Calculated properties

Crystal; Symmetry; Functional; Result
IrSb2; Pnnm, orthorhombic; r2SCAN meta-GGA; "PDOS(EF) of iridium 5d orbitals per eV per atom of Ir 0.31; PDOS(EF) of antimony 5s orbitals per eV per atom of Sb 0.018; PDOS(EF) of antimony 5p orbitals per eV per atom of Sb 0.27"
Sr3Ag2; P4/mbm, tetragonal; r2SCAN meta-GGA; "PDOS(EF) of strontium 4d orbitals per eV per atom of Sr 0.82; PDOS(EF) of silver 4d orbitals per eV per atom of Ag 0.031"
Ni14SnSb; P4/mmm, tetragonal; r2SCAN meta-GGA; "PDOS(EF) of nickel 3d orbitals per eV per atom of Ni 0.97; PDOS(EF) of tin 5s orbitals per eV per atom of Sn 0.086; PDOS(EF) of tin 5p orbitals per eV per atom of Sn 0.22; PDOS(EF) of antimony 5s orbitals per eV per atom of Sb 0.081; PDOS(EF) of antimony 5p orbitals per eV per atom of Sb 0.22"
Sc6Ru5Ga; Immm, orthorhombic; r2SCAN meta-GGA; "PDOS(EF) of scandium 3d orbitals per eV per atom of Sc 0.28; PDOS(EF) of ruthenium 4d orbitals per eV per atom of Ru 0.25; PDOS(EF) of gallium 4s orbitals per eV per atom of Ga 0.032; PDOS(EF) of gallium 4p orbitals per eV per atom of Ga 0.34"
Ca2FeRhSn4; Amm2; r2SCAN meta-GGA; "PDOS(EF) of calcium 3d orbitals per eV per atom of Ca 0.23; PDOS(EF) of iron 3d orbitals per eV per atom of Fe 0.54; PDOS(EF) of rhodium 4d orbitals per eV per atom of Rh 0.36; PDOS(EF) of tin 5s orbitals per eV per atom of Sn 0.047; PDOS(EF) of tin 5p orbitals per eV per atom of Sn 0.27"
Ti3VC2; Imma, orthorhombic; r2SCAN meta-GGA; "PDOS(EF) of titanium 3d orbitals per eV per atom of Ti 0.66; PDOS(EF) of vanadium 3d orbitals per eV per atom of V 0.70; PDOS(EF) of carbon 2p orbitals per eV per atom of C 0.051"
Ag4In2Ga; P3m1, trigonal; r2SCAN meta-GGA; "PDOS(EF) of silver 4d orbitals per eV per atom of Ag 0.053; PDOS(EF) of indium 5s orbitals per eV per atom of In 0.14; PDOS(EF) of indium 5p orbitals per eV per atom of In 0.34; PDOS(EF) of gallium 4s orbitals per eV per atom of Ga 0.12; PDOS(EF) of gallium 4p orbitals per eV per atom of Ga 0.38"
Mn2GeS4; Fd-3m; r2SCAN meta-GGA; "PDOS(EF) of manganese 3d orbitals per eV per atom of Mn 0.068; PDOS(EF) of germanium 4s orbitals per eV per atom of Ge 0.020; PDOS(EF) of germanium 4p orbitals per eV per atom of Ge 0.005; PDOS(EF) of sulfur 3p orbitals per eV per atom of S 0.062"
B19 WIr; -; r2SCAN meta-GGA; "PDOS(EF) of tungsten 5d orbitals per eV per atom of W 0.64; PDOS(EF) of iridium 5d orbitals per eV per atom of Ir 0.38"
Sr3HfRuO7; I4mm, tetragonal; r2SCAN meta-GGA; "PDOS(EF) of strontium 4d orbitals per eV per atom of Sr 0.028; PDOS(EF) of hafnium 5d orbitals per eV per atom of Hf 0.035; PDOS(EF) of ruthenium 4d orbitals per eV per atom of Ru 1.71; PDOS(EF) of oxygen 2p orbitals per eV per atom of O 0.11"
BaPt2In2; C2/c, monoclinic; r2SCAN meta-GGA; "PDOS(EF) of barium 5d orbitals per eV per atom of Ba 0.41; PDOS(EF) of platinum 5d orbitals per eV per atom of Pt 0.28; PDOS(EF) of indium 5s orbitals per eV per atom of In 0.083; PDOS(EF) of indium 5p orbitals per eV per atom of In 0.51"
W2CoRh5; Amm2, orthorhombic; r2SCAN meta-GGA; "PDOS(EF) of tungsten 5d orbitals per eV per atom of W 0.34; PDOS(EF) of cobalt 3d orbitals per eV per atom of Co 0.63; PDOS(EF) of rhodium 4d orbitals per eV per atom of Rh 0.44"
Pt2PdSi; Cmcm; r2SCAN meta-GGA; "PDOS(EF) of platinum 5d orbitals per eV per atom of Pt 0.37; PDOS(EF) of palladium 4d orbitals per eV per atom of Pd 0.28; PDOS(EF) of silicon 3p orbitals per eV per atom of Si 0.29"
YbAu2Si2; I4/mmm, tetragonal; r2SCAN meta-GGA; "PDOS(EF) of ytterbium 5d orbitals per eV per atom of Yb 0.32; PDOS(EF) of ytterbium 4f orbitals per eV per atom of Yb 0.87; PDOS(EF) of gold 5d orbitals per eV per atom of Au 0.086; PDOS(EF) of silicon 3p orbitals per eV per atom of Si 0.23"
NbVCr; Imma, orthorhombic; r2SCAN meta-GGA; "PDOS(EF) of niobium 4d orbitals per eV per atom of Nb 0.26; PDOS(EF) of vanadium 3d orbitals per eV per atom of V 0.47; PDOS(EF) of chromium 3d orbitals per eV per atom of Cr 0.47"
V12As7; P-6, hexagonal; r2SCAN meta-GGA; "PDOS(EF) of vanadium 3d orbitals per eV per atom of V 0.69; PDOS(EF) of arsenic 4s orbitals per eV per atom of As 0.009; PDOS(EF) of arsenic 4p orbitals per eV per atom of As 0.073"